Relaxed structures from a DFT study of the Si adatom on Si-terminated MnP-type PdSi(001)

They can include metastable forms and reference structures, such as a clean host or a free molecule. Learned potentials proposed many of the starting structures, and made any amorphous part.

A slab (Pd36Si43), relaxed in r2SCAN with the first 36 atoms held:
79
Lattice="10.3501 5.5832 0 0 11.1664 0 0 0 24" pbc="T T F"
Si 0.863 4.601 6.5
Si 4.313 4.601 6.5
Si 7.763 4.601 6.5
Si 0.863 10.184 6.5
Si 4.313 10.184 6.5
Si 7.763 10.184 6.5
Pd 2.588 2.808 7.228
Pd 2.588 8.391 7.228
Pd 6.038 8.391 7.228
Pd 9.488 8.391 7.228
Pd 6.038 13.975 7.228
Pd 9.488 13.975 7.228
Pd 2.588 5.6 7.951
Pd 6.038 5.6 7.951
Pd 9.488 5.6 7.951
Pd 2.588 11.183 7.951
Pd 6.038 11.183 7.951
Pd 9.488 11.183 7.951
Si 0.863 1.809 8.679
Si 0.863 7.392 8.679
Si 4.313 7.393 8.679
Si 7.763 7.393 8.679
Si 4.313 12.976 8.679
Si 7.763 12.976 8.679
Si 2.588 3.774 9.565
Si 6.038 3.774 9.565
Si 2.588 9.357 9.565
Si 6.038 9.357 9.565
Si 9.488 9.357 9.565
Si 9.488 14.94 9.565
Pd 0.863 5.567 10.294
Pd 4.313 5.567 10.294
Pd 7.763 5.567 10.294
Pd 0.863 11.15 10.294
Pd 4.313 11.15 10.294
Pd 7.763 11.15 10.294
Pd 0.891 2.761 10.963
Pd 4.285 2.761 10.963
Pd 7.763 8.347 10.996
Pd 0.899 8.359 10.991
Pd 4.276 8.359 10.991
Pd 7.761 13.93 10.997
Si 9.498 6.563 11.742
Si 6.028 12.145 11.743
Si 2.587 6.54 11.803
Si 6.036 6.53 11.783
Si 2.588 12.147 11.819
Si 9.489 12.113 11.783
Si 0.866 10.205 12.604
Si 4.31 10.205 12.603
Si 7.751 4.495 12.697
Si 0.861 4.606 12.668
Si 4.315 4.608 12.669
Si 7.773 10.079 12.696
Pd 2.59 2.897 13.289
Pd 5.976 8.367 13.305
Pd 9.642 8.418 13.254
Pd 5.88 14.001 13.255
Pd 9.548 13.95 13.306
Pd 2.586 8.352 13.37
Pd 9.404 5.613 14.017
Pd 6.122 11.195 14.019
Pd 2.589 11.135 14.085
Pd 2.588 5.608 14.199
Pd 6.17 5.588 14.201
Pd 9.354 11.171 14.2
Si 7.776 7.405 14.664
Si 7.748 12.989 14.666
Si 0.839 7.131 14.927
Si 4.336 7.133 14.927
Si 0.719 9.464 15.071
Si 4.454 9.466 15.07
Si 0.758 2.2 15.414
Si 4.414 13.366 15.418
Si 6.396 3.512 15.628
Si 2.586 3.648 15.639
Si 9.127 9.095 15.628
Si 1.376 11.298 16.399
Si 3.799 11.298 16.406

A slab (Pd36Si43), relaxed in r2SCAN with the first 36 atoms held:
79
Lattice="10.3501 5.5832 0 0 11.1664 0 0 0 24" pbc="T T F"
Si 0.863 4.601 6.5
Si 4.313 4.601 6.5
Si 7.763 4.601 6.5
Si 0.863 10.184 6.5
Si 4.313 10.184 6.5
Si 7.763 10.184 6.5
Pd 2.588 2.808 7.228
Pd 2.588 8.391 7.228
Pd 6.038 8.391 7.228
Pd 9.488 8.391 7.228
Pd 6.038 13.975 7.228
Pd 9.488 13.975 7.228
Pd 2.588 5.6 7.951
Pd 6.038 5.6 7.951
Pd 9.488 5.6 7.951
Pd 2.588 11.183 7.951
Pd 6.038 11.183 7.951
Pd 9.488 11.183 7.951
Si 0.863 1.809 8.679
Si 0.863 7.392 8.679
Si 4.313 7.393 8.679
Si 7.763 7.393 8.679
Si 4.313 12.976 8.679
Si 7.763 12.976 8.679
Si 2.588 3.774 9.565
Si 6.038 3.774 9.565
Si 2.588 9.357 9.565
Si 6.038 9.357 9.565
Si 9.488 9.357 9.565
Si 9.488 14.94 9.565
Pd 0.863 5.567 10.294
Pd 4.313 5.567 10.294
Pd 7.763 5.567 10.294
Pd 0.863 11.15 10.294
Pd 4.313 11.15 10.294
Pd 7.763 11.15 10.294
Pd 4.328 8.333 10.949
Pd 0.889 2.719 10.983
Pd 4.321 2.779 11.026
Pd 0.864 8.391 11.041
Pd 7.76 8.367 11.03
Pd 7.739 13.898 10.982
Si 2.596 12.173 11.744
Si 2.595 6.535 11.768
Si 9.496 6.514 11.836
Si 6.024 6.589 11.752
Si 6.039 12.099 11.837
Si 9.475 12.143 11.754
Si 0.886 4.554 12.525
Si 7.699 4.56 12.547
Si 4.307 10.176 12.525
Si 4.256 4.606 12.744
Si 7.671 10.14 12.815
Si 0.735 10.187 12.798
Pd 2.721 8.369 13.283
Pd 9.615 8.422 13.281
Pd 6.068 14.006 13.331
Pd 2.624 2.848 13.379
Pd 5.923 8.43 13.363
Pd 9.397 13.954 13.35
Pd 2.678 11.176 13.953
Pd 6.106 5.705 14.085
Pd 9.583 11.21 14.089
Pd 9.109 5.523 14.226
Pd 2.263 5.641 14.166
Pd 5.63 11.197 14.281
Si 0.897 7.526 14.713
Si 7.81 7.548 14.665
Si 4.202 6.897 14.944
Si 7.659 12.309 15.009
Si 0.998 3.737 15.107
Si 4.393 13.122 15.084
Si 7.857 14.695 15.196
Si 4.321 9.273 15.291
Si 0.717 11.267 15.587
Si 5.626 3.93 15.731
Si 9.066 9.344 15.676
Si 2.001 9.334 15.778
Si 2.211 1.864 15.871

A slab (Pd36Si43), relaxed in r2SCAN with the first 36 atoms held:
79
Lattice="10.3501 5.5832 0 0 11.1664 0 0 0 24" pbc="T T F"
Si 0.863 4.601 6.5
Si 4.313 4.601 6.5
Si 7.763 4.601 6.5
Si 0.863 10.184 6.5
Si 4.313 10.184 6.5
Si 7.763 10.184 6.5
Pd 2.588 2.808 7.228
Pd 2.588 8.391 7.228
Pd 6.038 8.391 7.228
Pd 9.488 8.391 7.228
Pd 6.038 13.975 7.228
Pd 9.488 13.975 7.228
Pd 2.588 5.6 7.951
Pd 6.038 5.6 7.951
Pd 9.488 5.6 7.951
Pd 2.588 11.183 7.951
Pd 6.038 11.183 7.951
Pd 9.488 11.183 7.951
Si 0.863 1.809 8.679
Si 0.863 7.392 8.679
Si 4.313 7.393 8.679
Si 7.763 7.393 8.679
Si 4.313 12.976 8.679
Si 7.763 12.976 8.679
Si 2.588 3.774 9.565
Si 6.038 3.774 9.565
Si 2.588 9.357 9.565
Si 6.038 9.357 9.565
Si 9.488 9.357 9.565
Si 9.488 14.94 9.565
Pd 0.863 5.567 10.294
Pd 4.313 5.567 10.294
Pd 7.763 5.567 10.294
Pd 0.863 11.15 10.294
Pd 4.313 11.15 10.294
Pd 7.763 11.15 10.294
Pd 0.857 8.352 10.904
Pd 0.909 2.759 11.013
Pd 4.277 2.776 11.005
Pd 7.777 8.335 10.977
Pd 4.347 8.363 10.994
Pd 7.726 13.952 11.004
Si 2.589 6.578 11.729
Si 9.495 12.14 11.703
Si 6.032 6.535 11.827
Si 9.466 6.502 11.766
Si 2.622 12.095 11.828
Si 6.016 12.149 11.791
Si 0.862 10.196 12.602
Si 7.838 10.163 12.605
Si 0.823 4.544 12.655
Si 4.194 4.654 12.663
Si 4.372 10.15 12.734
Si 7.667 4.522 12.768
Pd 2.5 8.478 13.161
Pd 9.612 13.998 13.176
Pd 9.515 8.329 13.304
Pd 6.146 8.446 13.303
Pd 2.654 2.786 13.418
Pd 5.919 13.989 13.369
Pd 9.46 11.216 14.042
Pd 9.491 5.51 14.127
Pd 2.311 5.731 14.079
Pd 6.239 11.233 14.138
Pd 5.813 5.632 14.231
Pd 2.558 11.103 14.176
Si 7.818 13.044 14.696
Si 7.759 7.17 14.774
Si 0.865 1.644 14.893
Si 0.972 7.533 15.021
Si 4.354 12.559 14.991
Si 4.47 3.763 15.34
Si 5.091 7.659 15.473
Si 2.95 8.883 15.48
Si 9.205 9.295 15.612
Si 9.419 14.556 15.587
Si 2.141 3.96 15.665
Si 6.772 9.309 15.708
Si 0.593 2.761 16.965

A slab (Pd36Si43), relaxed in r2SCAN with the first 36 atoms held:
79
Lattice="10.3501 5.5832 0 0 11.1664 0 0 0 24" pbc="T T F"
Si 0.863 4.601 6.5
Si 4.313 4.601 6.5
Si 7.763 4.601 6.5
Si 0.863 10.184 6.5
Si 4.313 10.184 6.5
Si 7.763 10.184 6.5
Pd 2.588 2.808 7.228
Pd 2.588 8.391 7.228
Pd 6.038 8.391 7.228
Pd 9.488 8.391 7.228
Pd 6.038 13.975 7.228
Pd 9.488 13.975 7.228
Pd 2.588 5.6 7.951
Pd 6.038 5.6 7.951
Pd 9.488 5.6 7.951
Pd 2.588 11.183 7.951
Pd 6.038 11.183 7.951
Pd 9.488 11.183 7.951
Si 0.863 1.809 8.679
Si 0.863 7.392 8.679
Si 4.313 7.393 8.679
Si 7.763 7.393 8.679
Si 4.313 12.976 8.679
Si 7.763 12.976 8.679
Si 2.588 3.774 9.565
Si 6.038 3.774 9.565
Si 2.588 9.357 9.565
Si 6.038 9.357 9.565
Si 9.488 9.357 9.565
Si 9.488 14.94 9.565
Pd 0.863 5.567 10.294
Pd 4.313 5.567 10.294
Pd 7.763 5.567 10.294
Pd 0.863 11.15 10.294
Pd 4.313 11.15 10.294
Pd 7.763 11.15 10.294
Pd 4.276 2.742 10.968
Pd 0.881 2.792 11.038
Pd 0.842 8.323 10.955
Pd 7.782 8.312 10.964
Pd 4.316 8.394 11.047
Pd 7.742 13.948 11.012
Si 2.6 6.588 11.744
Si 6.061 6.544 11.779
Si 9.478 6.509 11.804
Si 6.023 12.055 11.844
Si 9.494 12.139 11.771
Si 2.595 12.174 11.76
Si 0.846 10.16 12.515
Si 7.836 10.157 12.522
Si 4.321 4.603 12.568
Si 0.898 4.612 12.749
Si 7.747 4.492 12.818
Si 4.461 10.164 12.85
Pd 2.442 8.423 13.296
Pd 9.442 8.397 13.302
Pd 5.84 13.964 13.266
Pd 9.542 13.96 13.337
Pd 2.664 2.874 13.412
Pd 6.17 8.347 13.359
Pd 2.456 11.192 13.984
Pd 2.825 5.724 14.112
Pd 9.729 5.511 14.179
Pd 5.931 5.625 14.154
Pd 9.371 11.218 14.155
Pd 6.471 11.068 14.255
Si 4.305 7.553 14.707
Si 7.662 13.167 14.72
Si 0.814 1.755 14.807
Si 7.849 6.9 14.88
Si 0.878 6.964 14.892
Si 0.813 9.302 15.338
Si 7.827 9.251 15.276
Si 4.468 11.354 15.52
Si 4.09 2.495 15.56
Si 6.169 3.663 15.631
Si 2.253 4.025 15.666
Si 10.22 9.304 15.694
Si 3.158 9.404 15.761

A slab (Pd36Si43), relaxed in r2SCAN with the first 36 atoms held:
79
Lattice="10.3501 5.5832 0 0 11.1664 0 0 0 24" pbc="T T F"
Si 0.863 4.601 6.5
Si 4.313 4.601 6.5
Si 7.763 4.601 6.5
Si 0.863 10.184 6.5
Si 4.313 10.184 6.5
Si 7.763 10.184 6.5
Pd 2.588 2.808 7.228
Pd 2.588 8.391 7.228
Pd 6.038 8.391 7.228
Pd 9.488 8.391 7.228
Pd 6.038 13.975 7.228
Pd 9.488 13.975 7.228
Pd 2.588 5.6 7.951
Pd 6.038 5.6 7.951
Pd 9.488 5.6 7.951
Pd 2.588 11.183 7.951
Pd 6.038 11.183 7.951
Pd 9.488 11.183 7.951
Si 0.863 1.809 8.679
Si 0.863 7.392 8.679
Si 4.313 7.393 8.679
Si 7.763 7.393 8.679
Si 4.313 12.976 8.679
Si 7.763 12.976 8.679
Si 2.588 3.774 9.565
Si 6.038 3.774 9.565
Si 2.588 9.357 9.565
Si 6.038 9.357 9.565
Si 9.488 9.357 9.565
Si 9.488 14.94 9.565
Pd 0.863 5.567 10.294
Pd 4.313 5.567 10.294
Pd 7.763 5.567 10.294
Pd 0.863 11.15 10.294
Pd 4.313 11.15 10.294
Pd 7.763 11.15 10.294
Pd 0.91 2.803 11.012
Pd 4.28 2.755 10.961
Pd 0.867 8.317 10.978
Pd 7.79 8.324 10.969
Pd 4.287 8.383 11.003
Pd 7.728 13.943 11.008
Si 6.052 6.519 11.735
Si 9.487 6.549 11.766
Si 2.601 6.598 11.787
Si 6.03 12.048 11.839
Si 9.495 12.125 11.785
Si 2.589 12.178 11.757
Si 0.792 10.146 12.517
Si 4.339 4.617 12.609
Si 7.836 10.107 12.587
Si 7.753 4.501 12.769
Si 0.932 4.639 12.773
Si 4.364 10.204 12.781
Pd 6.036 8.358 13.219
Pd 9.536 8.402 13.305
Pd 2.541 8.488 13.34
Pd 5.833 13.934 13.273
Pd 9.506 13.956 13.32
Pd 2.694 2.888 13.386
Pd 2.343 11.225 13.991
Pd 6.061 5.614 14.11
Pd 9.643 5.596 14.121
Pd 2.879 5.813 14.177
Pd 6.339 10.985 14.23
Pd 9.376 11.21 14.172
Si 7.829 7.236 14.707
Si 7.643 13.02 14.716
Si 0.868 7.042 14.843
Si 0.829 1.788 14.881
Si 4.328 7.628 15.037
Si 0.682 9.396 15.3
Si 4.218 2.58 15.514
Si 4.337 11.408 15.461
Si 6.326 3.661 15.611
Si 2.32 4.008 15.627
Si 6.344 8.845 15.635
Si 10.307 9.386 15.723
Si 2.975 9.501 15.84

A slab (Pd36Si43), relaxed in r2SCAN with the first 36 atoms held:
79
Lattice="10.3501 5.5832 0 0 11.1664 0 0 0 24" pbc="T T F"
Si 0.863 4.601 6.5
Si 4.313 4.601 6.5
Si 7.763 4.601 6.5
Si 0.863 10.184 6.5
Si 4.313 10.184 6.5
Si 7.763 10.184 6.5
Pd 2.588 2.808 7.228
Pd 2.588 8.391 7.228
Pd 6.038 8.391 7.228
Pd 9.488 8.391 7.228
Pd 6.038 13.975 7.228
Pd 9.488 13.975 7.228
Pd 2.588 5.6 7.951
Pd 6.038 5.6 7.951
Pd 9.488 5.6 7.951
Pd 2.588 11.183 7.951
Pd 6.038 11.183 7.951
Pd 9.488 11.183 7.951
Si 0.863 1.809 8.679
Si 0.863 7.392 8.679
Si 4.313 7.393 8.679
Si 7.763 7.393 8.679
Si 4.313 12.976 8.679
Si 7.763 12.976 8.679
Si 2.588 3.774 9.565
Si 6.038 3.774 9.565
Si 2.588 9.357 9.565
Si 6.038 9.357 9.565
Si 9.488 9.357 9.565
Si 9.488 14.94 9.565
Pd 0.863 5.567 10.294
Pd 4.313 5.567 10.294
Pd 7.763 5.567 10.294
Pd 0.863 11.15 10.294
Pd 4.313 11.15 10.294
Pd 7.763 11.15 10.294
Pd 0.91 2.786 10.977
Pd 4.325 2.769 10.963
Pd 0.877 8.331 10.966
Pd 7.76 8.316 10.962
Pd 4.236 8.376 11.02
Pd 7.749 13.95 11.016
Si 6.039 6.526 11.776
Si 9.481 6.543 11.753
Si 2.589 6.551 11.829
Si 6.027 12.121 11.783
Si 9.495 12.111 11.773
Si 2.603 12.152 11.78
Si 0.802 10.186 12.539
Si 7.797 10.074 12.572
Si 7.858 4.542 12.749
Si 0.923 4.606 12.734
Si 4.406 4.648 12.672
Si 4.282 10.207 12.766
Pd 5.953 8.388 13.245
Pd 9.548 8.449 13.199
Pd 2.728 2.9 13.263
Pd 9.572 13.95 13.297
Pd 5.882 13.957 13.322
Pd 2.423 8.403 13.395
Pd 9.681 5.682 14.139
Pd 6.279 11.088 14.071
Pd 2.346 11.212 14.06
Pd 6.25 5.606 14.162
Pd 2.721 5.654 14.221
Pd 9.327 11.152 14.174
Si 7.76 12.994 14.681
Si 7.73 7.515 14.799
Si 0.949 2.033 14.855
Si 0.777 7.008 14.899
Si 4.159 7.534 15.034
Si 0.604 9.4 15.274
Si 2.583 3.651 15.623
Si 9.426 9.017 15.599
Si 5.924 9.072 15.64
Si 4.35 11.23 15.551
Si 4.554 13.568 15.614
Si 6.56 3.613 15.662
Si 2.872 9.401 15.951

A slab (Pd36Si43), relaxed in r2SCAN with the first 36 atoms held:
79
Lattice="10.3501 5.5832 0 0 11.1664 0 0 0 24" pbc="T T F"
Si 0.863 4.601 6.5
Si 4.313 4.601 6.5
Si 7.763 4.601 6.5
Si 0.863 10.184 6.5
Si 4.313 10.184 6.5
Si 7.763 10.184 6.5
Pd 2.588 2.808 7.228
Pd 2.588 8.391 7.228
Pd 6.038 8.391 7.228
Pd 9.488 8.391 7.228
Pd 6.038 13.975 7.228
Pd 9.488 13.975 7.228
Pd 2.588 5.6 7.951
Pd 6.038 5.6 7.951
Pd 9.488 5.6 7.951
Pd 2.588 11.183 7.951
Pd 6.038 11.183 7.951
Pd 9.488 11.183 7.951
Si 0.863 1.809 8.679
Si 0.863 7.392 8.679
Si 4.313 7.393 8.679
Si 7.763 7.393 8.679
Si 4.313 12.976 8.679
Si 7.763 12.976 8.679
Si 2.588 3.774 9.565
Si 6.038 3.774 9.565
Si 2.588 9.357 9.565
Si 6.038 9.357 9.565
Si 9.488 9.357 9.565
Si 9.488 14.94 9.565
Pd 0.863 5.567 10.294
Pd 4.313 5.567 10.294
Pd 7.763 5.567 10.294
Pd 0.863 11.15 10.294
Pd 4.313 11.15 10.294
Pd 7.763 11.15 10.294
Pd 0.865 2.767 10.919
Pd 4.349 2.782 11.001
Pd 4.303 8.318 10.989
Pd 7.69 8.361 11.018
Pd 7.811 13.931 10.989
Pd 0.857 8.358 11.062
Si 9.499 6.597 11.688
Si 2.572 12.127 11.721
Si 2.591 6.535 11.807
Si 6.033 6.512 11.84
Si 9.464 12.117 11.804
Si 6.063 12.154 11.776
Si 4.262 10.175 12.543
Si 0.871 4.625 12.598
Si 7.923 4.646 12.624
Si 0.946 10.148 12.718
Si 4.49 4.506 12.758
Si 7.603 10.116 12.759
Pd 2.468 2.814 13.186
Pd 9.557 8.487 13.157
Pd 2.699 8.363 13.433
Pd 6.249 14.003 13.363
Pd 5.839 8.371 13.451
Pd 9.372 13.941 13.451
Pd 2.667 5.447 14.085
Pd 9.689 5.866 14.082
Pd 9.423 11.092 14.141
Pd 2.766 11.248 14.084
Pd 5.75 11.273 14.146
Pd 6.385 5.617 14.234
Si 4.341 13.184 14.648
Si 0.854 7.009 14.727
Si 7.772 7.534 14.725
Si 0.804 2.032 15.041
Si 7.679 12.535 15.016
Si 4.338 6.923 15.074
Si 4.342 9.547 15.178
Si 7.711 14.881 15.46
Si 10.094 15.238 15.538
Si 2.735 3.426 15.613
Si 9.317 9.075 15.587
Si 1.895 8.69 15.889
Si 3.902 8.249 17.089

A slab (Pd36Si43), relaxed in r2SCAN with the first 36 atoms held:
79
Lattice="10.3501 5.5832 0 0 11.1664 0 0 0 24" pbc="T T F"
Si 0.863 4.601 6.5
Si 4.313 4.601 6.5
Si 7.763 4.601 6.5
Si 0.863 10.184 6.5
Si 4.313 10.184 6.5
Si 7.763 10.184 6.5
Pd 2.588 2.808 7.228
Pd 2.588 8.391 7.228
Pd 6.038 8.391 7.228
Pd 9.488 8.391 7.228
Pd 6.038 13.975 7.228
Pd 9.488 13.975 7.228
Pd 2.588 5.6 7.951
Pd 6.038 5.6 7.951
Pd 9.488 5.6 7.951
Pd 2.588 11.183 7.951
Pd 6.038 11.183 7.951
Pd 9.488 11.183 7.951
Si 0.863 1.809 8.679
Si 0.863 7.392 8.679
Si 4.313 7.393 8.679
Si 7.763 7.393 8.679
Si 4.313 12.976 8.679
Si 7.763 12.976 8.679
Si 2.588 3.774 9.565
Si 6.038 3.774 9.565
Si 2.588 9.357 9.565
Si 6.038 9.357 9.565
Si 9.488 9.357 9.565
Si 9.488 14.94 9.565
Pd 0.863 5.567 10.294
Pd 4.313 5.567 10.294
Pd 7.763 5.567 10.294
Pd 0.863 11.15 10.294
Pd 4.313 11.15 10.294
Pd 7.763 11.15 10.294
Pd 0.881 2.76 10.93
Pd 4.36 2.786 11.014
Pd 4.288 8.326 10.968
Pd 0.788 8.368 11.001
Pd 7.787 8.361 10.973
Pd 7.788 13.936 10.99
Si 9.475 6.532 11.74
Si 2.592 6.588 11.718
Si 6.012 6.529 11.773
Si 2.577 12.119 11.757
Si 6.056 12.116 11.787
Si 9.482 12.111 11.852
Si 1.006 4.581 12.591
Si 4.248 10.13 12.563
Si 7.654 4.676 12.675
Si 7.81 10.147 12.74
Si 4.314 4.434 12.815
Si 0.771 10.19 12.755
Pd 6.057 8.435 13.221
Pd 9.599 8.418 13.188
Pd 2.494 8.483 13.242
Pd 2.503 2.757 13.292
Pd 6.308 13.927 13.383
Pd 9.351 13.999 13.403
Pd 2.608 5.745 13.98
Pd 9.349 5.757 14.138
Pd 5.83 11.097 14.105
Pd 5.792 5.747 14.196
Pd 9.776 11.047 14.188
Pd 2.749 11.235 14.181
Si 4.35 13.059 14.667
Si 0.922 1.551 14.849
Si 0.765 7.401 14.865
Si 4.287 7.659 14.887
Si 7.944 7.612 15.01
Si 7.796 11.893 15.132
Si 5.423 3.786 15.638
Si 9.889 8.938 15.591
Si 6.132 9.069 15.603
Si 2.586 9.259 15.595
Si 7.591 14.094 15.716
Si 9.663 15.136 15.695
Si 0.904 8.414 16.99

A slab (Pd36Si43), relaxed in r2SCAN with the first 36 atoms held:
79
Lattice="10.3501 5.5832 0 0 11.1664 0 0 0 24" pbc="T T F"
Si 0.863 4.601 6.5
Si 4.313 4.601 6.5
Si 7.763 4.601 6.5
Si 0.863 10.184 6.5
Si 4.313 10.184 6.5
Si 7.763 10.184 6.5
Pd 2.588 2.808 7.228
Pd 2.588 8.391 7.228
Pd 6.038 8.391 7.228
Pd 9.488 8.391 7.228
Pd 6.038 13.975 7.228
Pd 9.488 13.975 7.228
Pd 2.588 5.6 7.951
Pd 6.038 5.6 7.951
Pd 9.488 5.6 7.951
Pd 2.588 11.183 7.951
Pd 6.038 11.183 7.951
Pd 9.488 11.183 7.951
Si 0.863 1.809 8.679
Si 0.863 7.392 8.679
Si 4.313 7.393 8.679
Si 7.763 7.393 8.679
Si 4.313 12.976 8.679
Si 7.763 12.976 8.679
Si 2.588 3.774 9.565
Si 6.038 3.774 9.565
Si 2.588 9.357 9.565
Si 6.038 9.357 9.565
Si 9.488 9.357 9.565
Si 9.488 14.94 9.565
Pd 0.863 5.567 10.294
Pd 4.313 5.567 10.294
Pd 7.763 5.567 10.294
Pd 0.863 11.15 10.294
Pd 4.313 11.15 10.294
Pd 7.763 11.15 10.294
Pd 0.863 8.375 10.934
Pd 0.863 2.756 10.994
Pd 4.273 2.787 10.984
Pd 4.319 8.338 10.959
Pd 7.803 8.37 10.984
Pd 7.756 13.921 10.958
Si 6.026 6.555 11.745
Si 6.049 12.138 11.746
Si 2.574 6.543 11.768
Si 9.502 6.498 11.829
Si 2.573 12.081 11.829
Si 9.501 12.126 11.768
Si 7.708 4.531 12.612
Si 4.367 10.115 12.612
Si 0.863 4.546 12.673
Si 4.24 4.625 12.701
Si 7.835 10.208 12.701
Si 0.863 10.187 12.814
Pd 2.548 8.437 13.198
Pd 6.075 8.446 13.222
Pd 6 14.03 13.222
Pd 9.527 14.02 13.198
Pd 2.548 2.79 13.312
Pd 9.527 8.373 13.312
Pd 2.436 5.617 14.111
Pd 6.031 5.647 14.143
Pd 6.044 11.23 14.143
Pd 9.64 11.2 14.111
Pd 9.251 5.453 14.202
Pd 2.824 11.036 14.203
Si 7.722 7.317 14.729
Si 4.353 12.9 14.729
Si 0.862 7.407 14.957
Si 4.936 7.567 15.325
Si 7.139 13.15 15.325
Si 2.034 1.688 15.642
Si 5.56 3.743 15.63
Si 10.041 7.271 15.642
Si 2.812 8.738 15.559
Si 6.515 9.326 15.63
Si 9.263 14.321 15.559
Si 3.125 3.768 15.681
Si 8.951 9.352 15.681

A slab (Pd36Si43), relaxed in r2SCAN with the first 36 atoms held:
79
Lattice="10.3501 5.5832 0 0 11.1664 0 0 0 24" pbc="T T F"
Si 0.863 4.601 6.5
Si 4.313 4.601 6.5
Si 7.763 4.601 6.5
Si 0.863 10.184 6.5
Si 4.313 10.184 6.5
Si 7.763 10.184 6.5
Pd 2.588 2.808 7.228
Pd 2.588 8.391 7.228
Pd 6.038 8.391 7.228
Pd 9.488 8.391 7.228
Pd 6.038 13.975 7.228
Pd 9.488 13.975 7.228
Pd 2.588 5.6 7.951
Pd 6.038 5.6 7.951
Pd 9.488 5.6 7.951
Pd 2.588 11.183 7.951
Pd 6.038 11.183 7.951
Pd 9.488 11.183 7.951
Si 0.863 1.809 8.679
Si 0.863 7.392 8.679
Si 4.313 7.393 8.679
Si 7.763 7.393 8.679
Si 4.313 12.976 8.679
Si 7.763 12.976 8.679
Si 2.588 3.774 9.565
Si 6.038 3.774 9.565
Si 2.588 9.357 9.565
Si 6.038 9.357 9.565
Si 9.488 9.357 9.565
Si 9.488 14.94 9.565
Pd 0.863 5.567 10.294
Pd 4.313 5.567 10.294
Pd 7.763 5.567 10.294
Pd 0.863 11.15 10.294
Pd 4.313 11.15 10.294
Pd 7.763 11.15 10.294
Pd 4.318 8.352 10.905
Pd 0.899 2.776 11.005
Pd 4.268 2.759 11.012
Pd 0.828 8.363 10.995
Pd 7.799 8.369 11.003
Pd 7.747 13.918 10.977
Si 2.586 6.578 11.73
Si 6.029 6.557 11.703
Si 9.509 6.565 11.791
Si 2.554 12.095 11.828
Si 6.059 12.085 11.767
Si 9.493 12.119 11.825
Si 7.688 4.582 12.607
Si 4.313 10.195 12.604
Si 4.353 4.544 12.654
Si 0.982 4.654 12.661
Si 0.804 10.149 12.734
Si 7.859 10.106 12.767
Pd 5.916 8.416 13.176
Pd 2.675 8.478 13.162
Pd 6.012 13.912 13.305
Pd 9.378 14.029 13.303
Pd 2.523 2.787 13.418
Pd 9.604 8.405 13.369
Pd 6.061 5.635 14.043
Pd 9.29 5.647 14.139
Pd 2.864 5.729 14.079
Pd 6.036 11.094 14.128
Pd 2.616 11.104 14.175
Pd 9.713 11.217 14.229
Si 7.708 7.457 14.7
Si 7.769 12.75 14.779
Si 4.312 12.812 14.893
Si 0.823 1.4 14.987
Si 4.209 7.529 15.019
Si 0.703 3.771 15.339
Si 0.083 7.659 15.471
Si 2.229 8.879 15.483
Si 6.314 3.719 15.611
Si 6.109 8.973 15.585
Si 3.033 3.958 15.667
Si 8.748 14.888 15.71
Si 4.58 2.761 16.966

A slab (Pd36Si43), relaxed in r2SCAN with the first 36 atoms held:
79
Lattice="10.3501 5.5832 0 0 11.1664 0 0 0 24" pbc="T T F"
Si 0.863 4.601 6.5
Si 4.313 4.601 6.5
Si 7.763 4.601 6.5
Si 0.863 10.184 6.5
Si 4.313 10.184 6.5
Si 7.763 10.184 6.5
Pd 2.588 2.808 7.228
Pd 2.588 8.391 7.228
Pd 6.038 8.391 7.228
Pd 9.488 8.391 7.228
Pd 6.038 13.975 7.228
Pd 9.488 13.975 7.228
Pd 2.588 5.6 7.951
Pd 6.038 5.6 7.951
Pd 9.488 5.6 7.951
Pd 2.588 11.183 7.951
Pd 6.038 11.183 7.951
Pd 9.488 11.183 7.951
Si 0.863 1.809 8.679
Si 0.863 7.392 8.679
Si 4.313 7.393 8.679
Si 7.763 7.393 8.679
Si 4.313 12.976 8.679
Si 7.763 12.976 8.679
Si 2.588 3.774 9.565
Si 6.038 3.774 9.565
Si 2.588 9.357 9.565
Si 6.038 9.357 9.565
Si 9.488 9.357 9.565
Si 9.488 14.94 9.565
Pd 0.863 5.567 10.294
Pd 4.313 5.567 10.294
Pd 7.763 5.567 10.294
Pd 0.863 11.15 10.294
Pd 4.313 11.15 10.294
Pd 7.763 11.15 10.294
Pd 0.863 2.792 10.919
Pd 4.349 2.773 10.983
Pd 4.278 8.344 10.986
Pd 7.726 8.356 10.984
Pd 7.797 13.927 10.985
Pd 0.863 8.312 11.084
Si 9.507 6.558 11.696
Si 2.568 12.141 11.696
Si 6.017 6.555 11.782
Si 6.058 12.138 11.782
Si 2.603 6.54 11.854
Si 9.473 12.121 11.855
Si 7.859 4.648 12.622
Si 4.214 10.232 12.624
Si 4.455 4.516 12.688
Si 0.862 4.656 12.678
Si 0.862 10.063 12.689
Si 7.62 10.1 12.687
Pd 2.497 2.84 13.157
Pd 9.581 8.421 13.159
Pd 5.891 8.416 13.336
Pd 6.183 13.997 13.336
Pd 2.771 8.408 13.455
Pd 9.308 13.991 13.452
Pd 2.737 5.437 14.125
Pd 9.644 5.737 14.073
Pd 9.337 11.017 14.128
Pd 2.424 11.325 14.075
Pd 6.195 5.646 14.157
Pd 5.881 11.229 14.156
Si 7.753 7.473 14.639
Si 4.321 13.053 14.643
Si 0.865 1.972 14.997
Si 4.417 7.068 15.154
Si 7.662 12.656 15.15
Si 4.51 9.524 15.334
Si 7.567 15.11 15.332
Si 2.758 3.362 15.593
Si 9.32 8.939 15.596
Si 2.051 7.186 15.687
Si 10.036 12.761 15.679
Si 2.13 9.527 15.763
Si 9.946 15.099 15.764
